We ran PBEsol on MnTiBa₂Sb₄ [I-4m2] (+2.25% shear deformation between [110] and [001]) (remark: doubtful) and found that its mean density of states in a window of roughly ±0.2 eV centred on E_F is 0.522 states/eV per atom, its spin polarisation of the electronic states near the Fermi level is -77.87 %, its highest spin moment of any atom is 3.566 Bohr magnetons, its strain-induced change in total energy is 1.323 meV/atom and its τ_shear is 0.650 GPa.
When cubic BiRb₃ [Fm-3m] (uniaxial [110] strain of +1.6%, laterally clamped) is calculated with RPBE, the mean density of states in a window of roughly ±0.2 eV centred on E_F is 0.051 states/eV per atom, the strain-induced change in total energy is 0.860 meV/atom and the longitudinal stress in uniaxial tension (+) or compression (−) is 0.263 GPa.
When TaBiSr₂O₆ [P4/mmm] (under 12 GPa) is calculated with PBE, the mean density of states in a window of roughly ±0.2 eV centred on E_F is 0.120 states/eV per atom.
We ran r2SCAN on MoWNbSi₆ [Imm2] (under 2 GPa) and found that its mean density of states in a window of roughly ±0.2 eV centred on E_F is 0.233 states/eV per atom.
Experimentally, FeCo (Pm-3m) at ambient pressure has an ordered moment of 2.9 μB (for Fe). We ran PBE on alpha′-FeCo (under 3 GPa) and found that its mean density of states in a window of roughly ±0.2 eV centred on E_F is 0.609 states/eV per atom, its mean carrier speed at the Fermi energy is 4.422 10⁵ m/s, its spin polarisation of the electronic states near the Fermi level is -51.24 % and its highest spin moment of any atom is 2.907 Bohr magnetons.
We ran PBE on CdBeNF [P3m1] (under 5 GPa) and found that its mean density of states in a window of roughly ±0.2 eV centred on E_F is 0.159 states/eV per atom.
When AgCuB₂C₂ [P-3m1] is calculated with vdW-DF-cx, the mean density of states in a window of roughly ±0.2 eV centred on E_F is 0.166 states/eV per atom.
We ran PBE on PtIrSi₂ [P2₁/m] ((010) in-plane biaxial strain of +2%) and found that its mean density of states in a window of roughly ±0.2 eV centred on E_F is 0.193 states/eV per atom, its strain-induced change in total energy is 12.76 meV/atom and its mean biaxial stress (tension positive) is 6.538 GPa.
When ReCrS4 [P-6m2] is calculated with rVV10, the mean density of states in a window of roughly ±0.2 eV centred on E_F is 0.639 states/eV per atom.
When Tl [P6₃/mmc] (under 3 GPa) is calculated with LDA, the mean density of states in a window of roughly ±0.2 eV centred on E_F is 0.418 states/eV per atom, the mean carrier speed at the Fermi energy is 11.48 10⁵ m/s, the direction-averaged Drude plasma frequency is 7.929 eV, the in-plane Drude plasma frequency is 7.386 eV, the intraband plasma energy for polarisation parallel to the c axis is 8.918 eV and the ρ_0λ averaged over transport directions is 10.48 10⁻¹⁶ Ω m².
When hcp Cu [P6₃/mmc] (initially P-3m1) is calculated with LDA, the mean density of states in a window of roughly ±0.2 eV centred on E_F is 0.332 states/eV per atom and the mean carrier speed at the Fermi energy is 9.646 10⁵ m/s.
We ran PBEsol on Ta2W3 [C2/m] and found that its mean density of states in a window of roughly ±0.2 eV centred on E_F is 0.507 states/eV per atom.
We ran PBEsol on PbHgTe₂ [P4/mmm] and found that its mean density of states in a window of roughly ±0.2 eV centred on E_F is 0.378 states/eV per atom, its mean carrier speed at the Fermi energy is 5.784 10⁵ m/s, its polycrystalline shear modulus in the Voigt-Reuss-Hill approximation is 18.19 GPa, its E_VRH is 48.45 GPa, its elastic stiffness coefficient c11 is 72.98 GPa and its elastic stiffness coefficient c12 is 47.36 GPa.
We ran LDA on ZrNbCN [P4/mmm] and found that its mean density of states in a window of roughly ±0.2 eV centred on E_F is 0.360 states/eV per atom and its mean carrier speed at the Fermi energy is 7.845 10⁵ m/s.
When HfSiGe₂ [P-4m2] is calculated with r2SCAN, the mean density of states in a window of roughly ±0.2 eV centred on E_F is 0.294 states/eV per atom, the mean carrier speed at the Fermi energy is 3.217 10⁵ m/s, the elastic stiffness coefficient c11 is 94.08 GPa, the elastic stiffness coefficient c12 is 40.11 GPa, the elastic stiffness coefficient c13 is 62.86 GPa and the elastic stiffness coefficient c33 is 131.6 GPa.
We ran WC on PtCoSi₂ [P2₁] and found that its mean density of states in a window of roughly ±0.2 eV centred on E_F is 0.403 states/eV per atom.
We ran rev-vdW-DF2 on NbMoS3Se [P3m1] (-2.4% biaxial strain in the (10-10) plane) and found that its mean density of states in a window of roughly ±0.2 eV centred on E_F is 0.459 states/eV per atom, its strain-induced change in total energy is 9.980 meV/atom and its mean biaxial stress (tension positive) is -3.455 GPa.
We ran GFN1-xTB (tight binding) on Ge₃Si₂C [Imm2] (ε_[001] = +1.5%, uniaxial) and found that its mean density of states in a window of roughly ±0.2 eV centred on E_F is 0.031 states/eV per atom, its strain-induced change in total energy is 1.206 meV/atom and its longitudinal stress in uniaxial tension (+) or compression (−) is 1.354 GPa.
We ran PBEsol on Ag₂SrAs₂ [P4/nmm] and found that its mean density of states in a window of roughly ±0.2 eV centred on E_F is 0.292 states/eV per atom.
When Mo₂W [P-3m1] (ε_[0001] = -2.4%, uniaxial) is calculated with PBEsol, the mean density of states in a window of roughly ±0.2 eV centred on E_F is 0.561 states/eV per atom, the mean carrier speed at the Fermi energy is 7.510 10⁵ m/s and the longitudinal stress in uniaxial tension (+) or compression (−) is -8.045 GPa.
We ran WC on beta-Nb₂N ((0001) in-plane biaxial strain of -1.2%) (remark: doubtful: the k-mesh, or the interpolation on it, may be too coarse) and found that its mean density of states in a window of roughly ±0.2 eV centred on E_F is 0.370 states/eV per atom.
We ran PBE on SnNiRhMn [F-43m] and found that its mean density of states in a window of roughly ±0.2 eV centred on E_F is 0.732 states/eV per atom, its mean carrier speed at the Fermi energy is 4.140 10⁵ m/s, its spin polarisation of the electronic states near the Fermi level is -32.97 % and its highest spin moment of any atom is 3.769 Bohr magnetons.
We ran r2SCAN on Cu₂YBaO₅ [P4/mmm] ((001) in-plane biaxial strain of -2.25%) and found that its mean density of states in a window of roughly ±0.2 eV centred on E_F is 0.463 states/eV per atom and its mean biaxial stress (tension positive) is -8.417 GPa.
When SnInCo₂ [P2₁] (under 4 GPa) is calculated with PW91, the mean density of states in a window of roughly ±0.2 eV centred on E_F is 0.698 states/eV per atom, the spin polarisation of the electronic states near the Fermi level is -57.29 % and the highest spin moment of any atom is 0.690 Bohr magnetons.